With r2SCAN+rVV10, we obtain for P63/mcm Sc5Si3(10-10) on P42/mnm SnO2(100) a shortest nearest-neighbour distance across the interface of 1.92 Å and an interface dipole Δ of -2.87 eV. With r2SCAN+rVV10, we obtain for a CoGa3(001)/AlSb(100) junction a shortest nearest-neighbour distance across the interface of 2.30 Å and an interface dipole Δ of -0.711 eV. Calculations on Fm-3m Au(111) on P63mc MgTe(10-10) with r2SCAN+rVV10 yield a shortest nearest-neighbour distance across the interface of 2.66 Å and an interface dipole Δ of 0.317 eV. Calculations on a SrV2O6(001)/trigonal GeO2(10-11) junction with r2SCAN+rVV10 yield a shortest nearest-neighbour distance across the interface of 1.77 Å. Calculations on a Ni3C(01-12)/Li3Sb(110) junction, lattice match 2 with r2SCAN+rVV10 yield a shortest nearest-neighbour distance across the interface of 2.42 Å and an interface dipole Δ of 0.496 eV. Calculations on a hexagonal NbN(10-10)/NdAlO3(11-20) junction with r2SCAN+rVV10 yield a shortest nearest-neighbour distance across the interface of 2.10 Å and an interface dipole Δ of 0.521 eV. With r2SCAN+rVV10, we obtain for a RuO2(100)/ZrSi2(010) junction, lattice match 2 a shortest nearest-neighbour distance across the interface of 1.70 Å. With r2SCAN+rVV10, we obtain for a Ta(111)/rhombohedral Al2O3(0001) junction a shortest nearest-neighbour distance across the interface of 2.29 Å and an interface dipole Δ of 1.02 eV. Calculations on an α-W(100)/hexagonal GaN(10-10) junction with r2SCAN+rVV10 yield a shortest nearest-neighbour distance across the interface of 2.02 Å and an interface dipole Δ of -0.265 eV. Calculations on P63/mmc Ti2AlC(0001) on Fd-3m C(111), fit 3 with r2SCAN+rVV10 yield a shortest nearest-neighbour distance across the interface of 2.08 Å. With r2SCAN+rVV10, we obtain for a β-MoTe2(001)/AlF3(11-20) junction a shortest nearest-neighbour distance across the interface of 3.12 Å and an interface dipole Δ of -0.0574 eV. Calculations on a Co2MnSi(110)/CaTiO3(001) junction with r2SCAN+rVV10 yield a shortest nearest-neighbour distance across the interface of 1.88 Å and an interface dipole Δ of 1.05 eV.